Relaxed structures from a DFT study of these cases:
- the reaction La(NH2)2* + Cl* + NH3(g) → La(NH2)3* + HCl(g) at a top La atom (originally bonded to 8 Cl) on LaCl3(10-10)
- the reaction La(NH2)3* → La vacancy + La(NH2)3(g) at a top La atom (originally bonded to 8 Cl) on LaCl3(10-10)
- the reaction La* + 3 Cl* → La vacancy + LaCl3(g) at a top La atom (originally bonded to 8 Cl) on LaCl3(10-10)
- the reaction La* + 3 Cl* + 3 NH3(g) → La vacancy + La(NH2)3(g) + 3 HCl(g) at a top La atom (originally bonded to 8 Cl) on LaCl3(10-10)
- the etch reaction LaCl3(s) + 3 NH3(g) → La(NH2)3(g) + 3 HCl(g) of bulk LaCl3 (P63/m)
- a top La atom (originally bonded to 8 Cl) carrying 2 NH2 (the surface has 2 Cl fewer) on LaCl3(10-10)
- a top La atom (originally bonded to 8 Cl) carrying 3 NH2 (the surface has 3 Cl fewer) on LaCl3(10-10)

They can include metastable forms and reference structures, such as a clean host or a free molecule. Learned potentials proposed many of the starting structures, and made any amorphous part.

A slab (69 Cl, 6 H, 24 La and 3 N atoms), relaxed in r2SCAN+rVV10 with the first 24 atoms held:
102
Lattice="14.9225 0 0 7.4612 13.1115 0 0 0 32.5" pbc="T T F"
Cl 4.605 1.092 6.001
Cl 12.065 1.092 6
Cl 4.604 5.463 6
Cl 12.065 5.463 6
Cl 12.065 9.834 6
Cl 19.526 9.833 6.001
Cl 1.692 1.092 7.381
Cl 9.152 1.092 7.381
Cl 9.153 5.463 7.381
Cl 16.614 5.463 7.381
Cl 9.153 9.833 7.381
Cl 16.614 9.833 7.381
La 3.735 3.277 7.649
La 11.196 3.277 7.649
La 11.196 7.648 7.649
La 18.657 7.647 7.649
La 11.196 12.018 7.649
La 18.657 12.018 7.649
Cl 6.613 3.278 7.957
Cl 14.074 3.277 7.956
Cl 6.613 7.648 7.957
Cl 14.074 7.648 7.956
Cl 14.074 12.018 7.957
Cl 21.535 12.018 7.956
Cl 4.504 1.095 9.485
Cl 11.956 1.09 9.483
Cl 4.492 5.46 9.487
Cl 11.961 5.46 9.488
Cl 11.961 9.833 9.488
Cl 19.418 9.837 9.482
La 7.437 1.098 9.777
La 14.891 1.087 9.765
La 7.413 5.47 9.759
La 14.891 5.457 9.773
La 7.426 9.836 9.774
La 14.888 9.829 9.77
Cl 1.936 3.271 9.971
Cl 9.404 3.289 9.973
Cl 16.856 7.645 9.971
Cl 9.393 7.655 9.959
Cl 9.398 12.019 9.971
Cl 16.857 12.013 9.969
Cl 6.324 3.278 11.392
Cl 13.757 3.251 11.383
Cl 13.745 7.631 11.39
Cl 6.271 7.665 11.381
Cl 13.756 12.026 11.383
Cl 21.209 12.027 11.394
Cl 8.613 5.533 12.435
Cl 1.168 1.078 12.48
Cl 8.696 1.091 12.478
Cl 16.093 5.446 12.475
Cl 8.632 9.836 12.47
Cl 16.083 9.816 12.474
H 10.349 4.136 13.522
Cl 5.582 1.087 13.899
Cl 12.933 1.111 13.917
Cl 12.98 5.365 13.858
Cl 5.535 5.466 13.894
Cl 12.989 9.82 13.879
Cl 20.455 9.857 13.893
H 10.614 2.7 14.079
La 7.613 3.308 14.103
La 14.976 3.256 14.102
La 14.937 7.624 14.099
La 7.474 7.66 14.101
La 7.514 12.006 14.093
La 14.956 12.01 14.068
N 10.137 3.565 14.347
Cl 10.394 7.597 14.347
Cl 17.887 11.999 14.338
Cl 2.982 3.257 14.365
Cl 17.86 7.641 14.378
Cl 10.437 11.99 14.371
Cl 0.862 1.067 15.9
Cl 8.39 1.083 15.926
Cl 15.775 5.431 15.903
Cl 8.323 9.814 15.902
Cl 15.764 9.864 15.929
Cl 8.223 5.475 15.976
La 11.072 5.171 16.088
La 3.752 1.06 16.187
La 3.735 5.459 16.195
La 11.196 9.725 16.202
La 18.638 9.876 16.209
La 11.226 0.943 16.312
Cl 13.232 7.59 16.421
Cl 5.785 3.243 16.486
Cl 13.253 3.21 16.53
Cl 5.751 7.67 16.486
Cl 13.257 12.008 16.471
Cl 20.774 11.972 16.566
N 10.458 3.082 17.433
N 17.995 11.962 17.549
H 9.469 3.067 17.682
Cl 2.867 3.256 17.843
Cl 10.336 7.549 17.816
Cl 10.351 11.972 17.843
H 17.001 11.957 17.781
Cl 17.769 7.647 17.861
H 10.952 3.197 18.321
H 18.475 11.903 18.449

A slab (69 Cl, 6 H, 24 La and 3 N atoms), relaxed in r2SCAN+rVV10 with the first 24 atoms held:
102
Lattice="14.9225 0 0 7.4612 13.1115 0 0 0 32.5" pbc="T T F"
Cl 4.605 1.092 6.001
Cl 12.065 1.092 6
Cl 4.604 5.463 6
Cl 12.065 5.463 6
Cl 12.065 9.834 6
Cl 19.526 9.833 6.001
Cl 1.692 1.092 7.381
Cl 9.152 1.092 7.381
Cl 9.153 5.463 7.381
Cl 16.614 5.463 7.381
Cl 9.153 9.833 7.381
Cl 16.614 9.833 7.381
La 3.735 3.277 7.649
La 11.196 3.277 7.649
La 11.196 7.648 7.649
La 18.657 7.647 7.649
La 11.196 12.018 7.649
La 18.657 12.018 7.649
Cl 6.613 3.278 7.957
Cl 14.074 3.277 7.956
Cl 6.613 7.648 7.957
Cl 14.074 7.648 7.956
Cl 14.074 12.018 7.957
Cl 21.535 12.018 7.956
Cl 4.496 1.093 9.483
Cl 11.959 1.091 9.486
Cl 4.498 5.463 9.486
Cl 11.963 5.463 9.487
Cl 11.959 9.829 9.483
Cl 19.419 9.837 9.485
La 14.885 9.822 9.749
La 7.425 1.105 9.751
La 14.893 1.09 9.777
La 7.426 5.469 9.783
La 14.892 5.457 9.777
La 7.428 9.835 9.78
Cl 1.938 3.273 9.971
Cl 9.399 3.283 9.969
Cl 16.858 7.645 9.967
Cl 9.395 7.656 9.971
Cl 9.401 12.017 9.973
Cl 16.847 12.013 9.961
Cl 6.302 3.274 11.382
Cl 13.762 3.271 11.394
Cl 13.754 7.645 11.392
Cl 6.278 7.663 11.401
Cl 13.723 12.012 11.363
Cl 21.223 12.024 11.393
Cl 8.648 1.071 12.43
Cl 16.085 9.824 12.446
Cl 1.197 1.087 12.491
Cl 8.618 5.495 12.471
Cl 16.115 5.456 12.476
Cl 8.634 9.84 12.494
Cl 5.556 1.097 13.871
Cl 13.018 1.086 13.901
Cl 5.549 5.449 13.927
Cl 13.039 5.465 13.886
Cl 12.996 9.847 13.897
Cl 20.463 9.87 13.906
La 14.95 12.018 13.981
La 7.568 3.212 14.101
La 14.968 3.268 14.107
La 7.491 7.643 14.108
La 14.98 7.642 14.092
La 7.5 12.028 14.12
Cl 10.481 3.343 14.211
Cl 17.82 12.05 14.257
Cl 2.984 3.292 14.39
Cl 10.418 7.641 14.383
Cl 17.887 7.682 14.376
Cl 10.46 12.014 14.413
N 8.496 1.457 15.789
Cl 0.882 1.086 15.939
Cl 8.334 5.397 15.946
Cl 15.797 5.474 15.915
Cl 8.334 9.842 15.935
Cl 15.76 9.903 15.886
La 10.995 1.135 16.125
H 7.828 0.803 16.208
La 3.75 1.121 16.2
La 11.211 5.365 16.184
La 3.746 5.521 16.208
La 11.204 9.786 16.208
La 18.63 9.985 16.2
H 8.472 2.191 16.506
Cl 5.806 3.233 16.512
Cl 13.259 3.265 16.511
Cl 5.789 7.664 16.487
Cl 13.263 7.66 16.473
Cl 20.683 12.052 16.533
Cl 13.406 12.183 16.471
N 17.852 12.075 17.422
N 10.493 3.318 17.494
H 16.862 12.006 17.662
Cl 2.89 3.314 17.866
H 9.562 3.449 17.892
Cl 10.355 7.615 17.863
Cl 17.792 7.734 17.851
Cl 10.475 11.997 17.881
H 11.11 3.265 18.307
H 18.333 12.11 18.324

A slab (69 Cl, 6 H, 24 La and 3 N atoms), relaxed in r2SCAN+rVV10 with the first 24 atoms held:
102
Lattice="14.9225 0 0 7.4612 13.1115 0 0 0 32.5" pbc="T T F"
Cl 4.605 1.092 6.001
Cl 12.065 1.092 6
Cl 4.604 5.463 6
Cl 12.065 5.463 6
Cl 12.065 9.834 6
Cl 19.526 9.833 6.001
Cl 1.692 1.092 7.381
Cl 9.152 1.092 7.381
Cl 9.153 5.463 7.381
Cl 16.614 5.463 7.381
Cl 9.153 9.833 7.381
Cl 16.614 9.833 7.381
La 3.735 3.277 7.649
La 11.196 3.277 7.649
La 11.196 7.648 7.649
La 18.657 7.647 7.649
La 11.196 12.018 7.649
La 18.657 12.018 7.649
Cl 6.613 3.278 7.957
Cl 14.074 3.277 7.956
Cl 6.613 7.648 7.957
Cl 14.074 7.648 7.956
Cl 14.074 12.018 7.957
Cl 21.535 12.018 7.956
Cl 4.499 1.092 9.486
Cl 11.958 1.094 9.487
Cl 4.499 5.465 9.488
Cl 11.955 5.464 9.479
Cl 11.959 9.829 9.482
Cl 19.421 9.832 9.484
La 7.424 1.091 9.76
La 14.894 1.087 9.777
La 7.426 5.471 9.773
La 14.892 5.465 9.754
La 7.43 9.837 9.79
La 14.884 9.827 9.763
Cl 1.943 3.28 9.962
Cl 9.391 3.28 9.972
Cl 9.394 7.651 9.977
Cl 16.857 7.653 9.966
Cl 9.402 12.012 9.974
Cl 16.852 12.01 9.971
Cl 6.289 3.277 11.391
Cl 13.772 3.302 11.352
Cl 13.735 7.636 11.384
Cl 6.282 7.656 11.41
Cl 13.736 12.008 11.378
Cl 21.211 12.015 11.389
Cl 1.21 1.098 12.466
Cl 8.627 1.071 12.454
Cl 8.628 5.474 12.477
Cl 16.113 5.482 12.451
Cl 8.607 9.837 12.516
Cl 16.066 9.804 12.473
Cl 13.026 1.187 13.754
Cl 5.542 1.072 13.88
Cl 12.999 5.427 13.878
Cl 5.559 5.463 13.909
Cl 12.97 9.822 13.9
La 15.011 3.301 14.038
Cl 20.461 9.855 13.955
La 7.526 3.255 14.07
La 7.515 7.65 14.111
La 14.92 7.629 14.086
La 14.95 12.007 14.058
Cl 17.89 11.963 14.249
La 7.426 12.078 14.163
Cl 10.418 3.247 14.266
Cl 17.861 7.621 14.338
Cl 3.027 3.295 14.359
Cl 10.401 7.622 14.404
Cl 10.408 11.997 14.425
Cl 8.373 1.021 15.923
Cl 0.951 1.19 15.894
Cl 8.323 5.381 15.941
Cl 15.795 5.459 15.894
Cl 15.751 9.866 15.934
Cl 8.269 9.845 15.983
La 11.332 0.969 16.107
La 18.581 9.823 16.13
La 3.782 1.071 16.202
La 11.197 5.261 16.205
La 3.74 5.455 16.195
La 11.163 9.773 16.222
N 20.851 12.441 16.202
Cl 5.813 3.238 16.477
Cl 13.349 3.232 16.49
Cl 5.759 7.638 16.492
Cl 13.237 7.618 16.468
Cl 13.238 11.993 16.482
H 21.494 13.083 16.675
H 20.876 11.649 16.847
N 10.591 3.14 17.435
N 18.206 11.917 17.442
H 9.599 3.103 17.673
H 17.231 11.948 17.746
Cl 17.755 7.66 17.841
Cl 2.919 3.283 17.874
Cl 10.342 7.549 17.865
Cl 10.337 12.014 17.886
H 11.074 3.147 18.336
H 18.743 11.929 18.311

A slab (69 Cl, 6 H, 24 La and 3 N atoms), relaxed in r2SCAN+rVV10 with the first 24 atoms held:
102
Lattice="14.9225 0 0 7.4612 13.1115 0 0 0 32.5" pbc="T T F"
Cl 4.605 1.092 6.001
Cl 12.065 1.092 6
Cl 4.604 5.463 6
Cl 12.065 5.463 6
Cl 12.065 9.834 6
Cl 19.526 9.833 6.001
Cl 1.692 1.092 7.381
Cl 9.152 1.092 7.381
Cl 9.153 5.463 7.381
Cl 16.614 5.463 7.381
Cl 9.153 9.833 7.381
Cl 16.614 9.833 7.381
La 3.735 3.277 7.649
La 11.196 3.277 7.649
La 11.196 7.648 7.649
La 18.657 7.647 7.649
La 11.196 12.018 7.649
La 18.657 12.018 7.649
Cl 6.613 3.278 7.957
Cl 14.074 3.277 7.956
Cl 6.613 7.648 7.957
Cl 14.074 7.648 7.956
Cl 14.074 12.018 7.957
Cl 21.535 12.018 7.956
Cl 4.496 1.092 9.483
Cl 11.959 1.091 9.487
Cl 4.497 5.464 9.486
Cl 11.963 5.463 9.487
Cl 11.959 9.828 9.484
Cl 19.419 9.837 9.485
La 7.424 1.104 9.749
La 14.892 1.089 9.777
La 7.426 5.469 9.782
La 14.892 5.456 9.777
La 7.428 9.835 9.779
La 14.886 9.823 9.751
Cl 1.938 3.273 9.971
Cl 9.399 3.284 9.968
Cl 16.857 7.646 9.968
Cl 9.395 7.655 9.971
Cl 9.401 12.016 9.972
Cl 16.848 12.012 9.96
Cl 6.301 3.276 11.38
Cl 13.763 3.27 11.396
Cl 13.754 7.645 11.394
Cl 6.279 7.661 11.402
Cl 13.725 12.013 11.363
Cl 21.224 12.023 11.394
Cl 8.651 1.073 12.426
Cl 16.086 9.825 12.449
Cl 1.198 1.086 12.492
Cl 8.62 5.492 12.471
Cl 16.116 5.455 12.477
Cl 8.635 9.839 12.495
Cl 5.554 1.098 13.865
Cl 13.02 1.085 13.903
Cl 5.551 5.446 13.929
Cl 13.041 5.464 13.888
Cl 12.999 9.849 13.902
Cl 20.466 9.868 13.909
La 14.954 12.021 13.984
La 7.567 3.209 14.097
La 14.971 3.266 14.107
La 7.493 7.64 14.108
La 14.982 7.642 14.094
La 7.502 12.026 14.12
Cl 10.482 3.338 14.213
Cl 17.827 12.048 14.256
Cl 2.986 3.292 14.391
Cl 10.421 7.637 14.383
Cl 17.89 7.682 14.376
Cl 10.463 12.011 14.413
N 8.504 1.456 15.792
Cl 0.884 1.085 15.939
Cl 8.336 5.39 15.947
Cl 15.8 5.474 15.917
Cl 8.336 9.838 15.935
Cl 15.761 9.903 15.889
La 11.001 1.132 16.129
H 7.845 0.818 16.246
La 3.754 1.119 16.196
La 11.212 5.36 16.186
La 3.748 5.52 16.21
La 11.204 9.781 16.209
La 18.631 9.985 16.2
H 8.497 2.217 16.482
Cl 5.809 3.228 16.509
Cl 13.262 3.262 16.512
Cl 5.792 7.659 16.487
Cl 13.264 7.657 16.476
Cl 20.685 12.051 16.535
Cl 13.412 12.193 16.473
N 17.854 12.072 17.427
N 10.5 3.317 17.499
H 16.866 12.001 17.674
Cl 2.894 3.313 17.867
H 9.572 3.441 17.905
Cl 10.355 7.609 17.865
Cl 17.793 7.736 17.852
Cl 10.479 11.993 17.88
H 11.125 3.267 18.305
H 18.341 12.11 18.324

A molecule (6 H, 1 La and 3 N atoms), relaxed in r2SCAN+rVV10:
10
pbc="F F F"
La 0.006 0.01 0.01
N 1.745 0.45 -1.404
H 1.764 1.136 -2.154
H 2.656 0 -1.426
N -1.95 1.172 -0.19
H -2.791 1.057 0.367
H -2.167 1.905 -0.86
N 0.21 -1.616 1.602
H -0.491 -1.909 2.277
H 1.018 -2.206 1.778
